DFT results

We ran DFT-PBEsol on Yb on the Ca site (site 1 of 2) in tetragonal ordered CaIn₀.₅Ga₀.₅N (P4mm, No. 99) (1 in every 8 substituted) (remark: doubtful: a missing or small moment may come from starting with too little spin, or none) and found that its substitution energy is -0.7 eV. We ran DFT-HSE06 on Ag on the Ru site in tetragonal BaLaRu₂Ge₂ (P4mm, No. 99) (1 in every 8 substituted) and found that its substitution energy is 1.5 eV. We ran DFT-PBEsol on Si on the Ga site in tetragonal Mg₉InGa₂ (P4/mmm, No. 123) (1 in every 8 substituted) and found that its substitution energy is 0.4 eV. We ran r²SCAN-L on Ag on the vanadium site in A15 V₃Sn (Pm3̄n, No. 223) (1 in every 24 substituted) (remark: doubtful: it includes the strain energy of another functional's geometry) and found that its substitution energy is 1.0 eV. We ran r²SCAN+SOC on La on the Y site in cubic Ba₂YPdO₆ (Fm3̄m, No. 225) (1 in every 4 substituted) and found that its substitution energy is 1.1 eV. We ran SevenNet-l3i5 (machine-learned potential) on O on the C site (site 3 of 3) in moissanite-6H (silicon carbide) (1 in every 24 substituted) (remark: doubtful: the cell, or its vacuum, may be too small for this result) and found that its substitution energy is -1.4 eV. When Te on the Bi site in rhombohedral Rb₂KAu₃Bi₂ (R3̄m, No. 166) (1 in every 8 substituted) is calculated with r²SCAN+rVV10 (remark: doubtful), the substitution energy is -0.4 eV. We ran SevenNet-l3i5 (machine-learned potential) on Sb substituting for Si in IrPtSi4 (Fddd) (1 in 16) and found that its substitution energy is 0.9 eV.